DFT results

When a 2D form of ZnPbSeTe (P3m1, no. 156) (1L nanosheet) is calculated with r²SCAN+D3(BJ) (remark: doubtful), the ionization energy is 5.83 eV.